Simulation summary

freestanding HfO$_{2}$ membrane with (101) faces and 8 cation layers, derived from the polar oIII polymorph (Pca2_1), polar axis c, at -1.5% biaxial strain, with 1 × (OH⁻ added on the positive face and H⁺ added on the negative face) per 35 Å² cell | one-shot HSE06 on r²SCAN+rVV10 orbitals and geometries (remark: not checked against measurements; sensitive to the arrangement of H; the k-mesh can miss a band edge) | electron affinity from the bulk CBM at the positive polar surface 0.96 eV | E$_{vac}$ − E$_{CBM}$(bulk) at the negative polar face 0.83 eV
freestanding (100)-oriented monoclinic Hf$_{0.5}$Zr$_{0.5}$O$_{2}$ (P21/c) thin film with a thickness of 3 cation layers, Hf and Zr in alternate planes, bare | HSE06 on r²SCAN+rVV10 geometries (remark: not checked against measurements; it may have no barrier to the lower form; only metastable; the k-mesh can miss a band edge) | electron affinity (EA) from the bulk conduction band minimum, higher-vacuum-level face 3.38 eV | electron affinity measured from the bulk E$_{C}$ to the lower of the two surface vacuum levels 2.17 eV
freestanding ZrO$_{2}$ membrane with (111) faces and 5 cation layers, derived from the polar oIII polymorph (Pca2_1), polar axis c, with 1 H2O taken up on each face and 1 × (H⁺ taken off on the positive face and H⁺ added on the negative face) per 46 Å² cell | one-shot HSE06 on r²SCAN+rVV10 orbitals and geometries (remark: not checked against measurements; sensitive to the arrangement of H; the k-mesh can miss a band edge) | electron affinity from the bulk CBM at the positive polar surface 1.99 eV | E$_{vac}$ − E$_{CBM}$(bulk) at the negative polar face 1.97 eV